EuTl3 (P6_3/mmc) by DFT (r2SCAN) → calculated bandgap 0.0 eV
YBiW2O9 (C2/c) by hybrid DFT (HSE06) → calculated bandgap 5.2 eV
Si31P2Se31S32 (P1) by hybrid DFT (HSE06) → calculated bandgap 1.4 eV
Zr7Sn16TcO48 (P-31m) by hybrid DFT (HSE06) → calculated bandgap 3.5 eV
TlScSe2 (R-3m) by hybrid DFT (HSE06) → calculated bandgap 1.0 eV
MgB2C2 (Pnnm) by hybrid DFT (HSE06) → calculated bandgap 2.2 eV
NdRuSiH (P4/nmm) by DFT (r2SCAN) (remark: 4f levels left out) → calculated bandgap 0.0 eV
RbKCuP (Pbcm) by hybrid DFT (HSE06) → calculated bandgap 1.9 eV
Na2BiTaO6 (P2_1/c) by hybrid DFT (HSE06) → calculated bandgap 2.8 eV
TlPa7O19 (P-6c2) by DFT (r2SCAN) → calculated bandgap 2.0 eV
ZnCrO4 (Cmcm) by r²SCAN+rVV10 → calculated bandgap 2.2 eV
C3AsN3F8 (C2/c) by HSE06+D3 → calculated bandgap 6.3 eV